Simulation summary

At the PET-OMat-S (machine-learned potential) level, La2Zn2Cu (C2/m) shows a shear modulus (VRH average) of 11.58 GPa, a modulus of elasticity (Hill average) of 32.22 GPa, a Poisson's ratio (Hill) of 0.392, a polycrystalline longitudinal sound velocity of 3.131 km s⁻¹, a transverse sound velocity vt of the polycrystalline aggregate of 1.320 km s⁻¹ and a Debye temperature from elastic wave velocities of 154.9 K.
At the PET-MAD-S 1.6 (machine-learned potential) level, In3AlP2Sb2 (Pm) shows a shear modulus (VRH average) of 25.49 GPa, a modulus of elasticity (Hill average) of 66.04 GPa, a highest Gamma-point phonon wavenumber of the calculated cell of 401.8 cm-1, an energy relative to the Fmm2 ordering of 12.21 meV/atom, a Poisson's ratio (Hill) of 0.295 and a calculated Vickers hardness (empirical relation) of 3.849 GPa.
At the PET-OMAD-S (machine-learned potential) level, Hf3Zr2TaN6 (P3m1) shows a shear modulus (VRH average) of 147.0 GPa, a modulus of elasticity (Hill average) of 369.0 GPa, a c11 of 457.9 GPa, a c12 of 153.8 GPa, a c13 of 144.5 GPa and a c33 of 462.4 GPa.
At the SevenNet-l3i5 (machine-learned potential) level, Mo4Mn5CrNi2 (C2/m) shows a shear modulus (VRH average) of 71.49 GPa, a modulus of elasticity (Hill average) of 191.4 GPa, a Poisson's ratio (Hill) of 0.339, a polycrystalline longitudinal sound velocity of 5.630 km s⁻¹, a transverse sound velocity vt of the polycrystalline aggregate of 2.780 km s⁻¹ and a Debye temperature from elastic wave velocities of 401.6 K.
According to MACE-MPA-0 (machine-learned potential), Zr4NbN4 (I4/m) (at the lattice parameters of Ti4NbN4) has a shear modulus (VRH average) of 172.0 GPa, a modulus of elasticity (Hill average) of 463.1 GPa, a c11 of 770.0 GPa, a c12 of 362.9 GPa, a c13 of 300.6 GPa and a c33 of 1085 GPa.
According to PET-MAD-S 1.6 (machine-learned potential), Sr6AsP2At3 (C2/c) has a shear modulus (VRH average) of 14.47 GPa, a modulus of elasticity (Hill average) of 36.58 GPa, a highest Gamma-point phonon wavenumber of the calculated cell of 243.7 cm-1, a total energy with respect to the C2/m configuration with 67% unlike-atom pairs of 0.000 meV/atom, a Poisson's ratio (Hill) of 0.264 and a polycrystalline longitudinal sound velocity of 3.064 km s⁻¹.
At the SevenNet-l3i5 (machine-learned potential) level, MgGeTeO6 (P312) shows a shear modulus (VRH average) of 61.18 GPa, a modulus of elasticity (Hill average) of 155.4 GPa, a c11 of 264.0 GPa, a c12 of 110.7 GPa, a c13 of 46.93 GPa and a c33 of 145.7 GPa.
At the MACE-MPA-0 (machine-learned potential) level, Ta2WMo6 (C2/m) shows a shear modulus (VRH average) of 114.3 GPa, a modulus of elasticity (Hill average) of 306.3 GPa, a Poisson's ratio (Hill) of 0.340, a polycrystalline longitudinal sound velocity of 6.086 km s⁻¹, a transverse sound velocity vt of the polycrystalline aggregate of 2.994 km s⁻¹ and a Debye temperature from elastic wave velocities of 395.3 K.